SnTi₄SiC₂ (P-6m2, #187) by MS-PBEl (remark: doubtful: it includes the strain energy of another functional's geometry) → enthalpy of formation -0.79 eV per atom